DFT results

With r²SCAN+DMFT at 600 K, paramagnetic, with an assumed rate for phonons, we obtain for RuSb2O6 (P42/mnm) (remark: with mostly assumed scattering) an electrical resistivity at 600 K from dynamical mean-field theory of 712 μΩ·cm and a thermoelectric power calculated within DMFT at 600 K of -104.1 μV K⁻¹.
With r²SCAN+DMFT at 600 K with a fixed double counting, paramagnetic, with an assumed rate for phonons, we obtain for CoNi6Al (P4/mmm) an electrical resistivity at 600 K from dynamical mean-field theory of 54.9 μΩ·cm.
With Boltzmann equation in the hybrid HSE06, we obtain for GeV3O9 (Cc) a ratio of coherences' conductivity κC to total lattice thermal conductivity at 300 K (Boltzmann equation, HSE06) of 39.36 % and a HSE06-BTE average phonon linewidth normalized by frequency at 300 K of 4.28 %.
Calculations on Hf7TiO16 (P1) with r²SCANh yield an average volume per atom of 10.9 Å³/atom.
Calculations on DyPt2Si2(112) surface (P4/nmm) with DFT (r2SCAN) yield a surface formation energy of 1.31 J/m2.
With r²SCAN+rVV10, we obtain for KSnO2 (P-1) an average volume per atom of 17.0 Å³/atom.
With DFT (r2SCAN), we obtain for Ti4NbGe3 (I4/mcm) a shear modulus μ of 73 GPa and a Young's modulus E of 187 GPa.
With the Boltzmann equation for a metal (r²SCAN, scaled by Ziman's formula, with PBEsol's spin-orbit correction), we obtain for PtAu3Ga2 (Cmc21) a Ziman resistivity ρe-ph at T = 77 K (r²SCAN plus SOC correction, if any) of 8.73 μΩ·cm.
Calculations on TaPd9Sn2 (P4/mmm) with DFT (r2SCAN) yield a net spin moment of 0.00 Bohr magnetons per atom.
Calculations on Cu2GaAlSe4 (I-4) with derived from AMSET without the carriers' screening of phonons (r²SCAN's bands fitted to HSE06's, with spin-orbit coupling), and from the phonons' Boltzmann equation (r²SCAN) yield a dimensionless figure of merit at 600 K, optimised over electron concentration, with the phonon thermal conductivity scaled from 300 K of 0.128.
Calculations on PtInGe (P4/nmm) (pair: Ge In) with PET-MAD scaled to r²SCAN, in a cluster expansion on structures that the potential relaxed and DFT didn't yield a critical temperature for disordering from a machine-learned interatomic potential's cluster expansion, scaled to density functional theory of 560 K, a temperature of complete disorder from a cluster expansion fitted to a machine-learned potential and scaled to DFT of 570 K, an antisite fraction at 1000 K (MLIP cluster expansion scaled to DFT) of 50 % and a DFT-scaled ordering energy (ML potential cluster expansion) of 23 meV per atom.
With DFT (r2SCAN), we obtain for FeCoB(111) surface (Fmmm) a work function φ of 4.38 eV.
Calculations on chalcopyrite AgAlSe2 (gap: HSE06, wavelength: 193, period: 100, width: 30, height: 250) with Meep, on r²SCAN+rVV10 with the gap of HSE06 yield a polarization extinction ratio (PER) of the wire grid at 193 nm of 53.5 dB and an optical transmission through the wire-grid polarizer (WGP) at 193 nm of 11 %.
Calculations on FeCo5Ga4 (R-3m) with DFT (r2SCAN) yield a bulk modulus B0 of 189 GPa.
With DFT (r2SCAN), we obtain for the (105) surface of Mn3Co4Ge (I4/mmm) a work function φ of 4.18 eV.
Calculations on La3HgO2 (C2/m) with DFT (r2SCAN) yield an average volume per atom of 27.6 Å³/atom.
Calculations on K4CdP2 (R-3m) with DFT-PBEsol (remark: with PBEsol standing in) yield a maximum span Ω of the ¹¹³Cd magnetic shielding tensor of 3263 ppm.
Calculations on InS (P63/mmc) with DFT (r2SCAN) yield an ε_elec from r2SCAN of 6.16.
Calculations on Fe5Pt(331) surface (Cmmm) with DFT (r2SCAN) yield a work function φ of 4.27 eV.
Calculations on V3GeN (Cmcm) (gap: HSE06, wavelength: 365, period: 100, width: 30, height: 150) with Meep, on PBEsol yield a polarization extinction ratio (PER) of the wire grid at 365 nm of 29.2 dB and an optical transmission through the wire-grid polarizer (WGP) at 365 nm of 65 %.
Calculations on chalcopyrite MgSiAs2(103) surface with DFT (r2SCAN) yield a surface formation energy of 0.86 J/m2.
With r²SCAN+rVV10, we obtain for wolframite-type ScNbO4 (P2/c) a heat of formation of -3.42 eV/atom.
With r²SCAN+DMFT at 600 K with a fixed double counting, paramagnetic, with an assumed rate for phonons, we obtain for Mn8Si2B3 (Pmmn) an electrical resistivity at 600 K from dynamical mean-field theory of 146 μΩ·cm and a paramagnetic DMFT Seebeck coefficient at 600 K of -5 μV K⁻¹.
Calculations on Sc2SbS (R-3m) with r²SCAN, with independent particles yield an imaginary part of the film's refractive index at 365 nm of 1.85 and a real part of the film's complex refractive index at 365 nm of 2.29.
With DFT (r2SCAN), we obtain for UZrIr6 (P4/mmm) a bulk modulus B0 of 292 GPa.
With DFT (r2SCAN), we obtain for Sr2Nb5O9 (P4/mmm) a ⟨ε2^inter⟩ (λ = 800–2500 nm) of 10.0, a mean absorption cross section per unit volume of a small sphere in water at wavelengths from 700 to 1350 nm of 9.4 μm² per μm³ and a mean absorption cross section per unit volume of a small sphere in water at wavelengths from 400 to 700 nm of 20.4 μm² per μm³.
Calculations on Y4ThN5 (I4/mmm) with DFT (r2SCAN) yield a shear modulus μ of 114 GPa and a Young's modulus E of 280 GPa.
Calculations on NaScSi2O6 (C2/c) (temperature: 300, mass of: Sc, mass: 91.2) with Boltzmann equation in PET-MAD, on a structure that the potential relaxed and DFT didn't, with Sc's mass set to 91.2 yield a MLIP-BTE ⟨κl⟩ at 300 K with one element assigned a different mass of 5.07 W/(m·K), a phonon thermal conductivity κph in the best heat-conducting direction at 300 K with the mass of one atomic species altered (Boltzmann transport, machine learning interatomic potential) of 6.96 W/(m·K), a lattice thermal conductivity along the least conductive direction at 300 K (BTE, machine-learned potential, atomic mass of one element changed) of 4.06 W/(m·K), a κL,max/κL,min at 300 K with the mass of one element altered (MLIP, BTE) of 1.71, an average isotopically pure lattice thermal conductivity at 300 K (BTE, machine-learning potential, atomic mass of one element changed) of 5.08 W/(m·K) and a mean relative phonon linewidth at 300 K (BTE, machine-learning potential, one element's mass changed) of 2.02 %.
Calculations on V2O5 (C2/m) with TASK yield a calculated Eg^dir − Eg (TASK) of 0.15 eV.
With DFT (r2SCAN), we obtain for Li3Pd4Cu2 (P-3m1) a minimum over directions of the phonon-limited resistivity ρ at 300 K (r2SCAN, with SOC correction if any) of 7.01 μΩ·cm.
With r²SCAN+rVV10, we obtain for orthorhombic La2Ti2O7 (Cmc2_1) a heat of formation of -3.69 eV/atom.
With DFT (r2SCAN), we obtain for delafossite LuAgO2(01-12) surface (R-3m) a surface formation energy of 0.84 J/m2.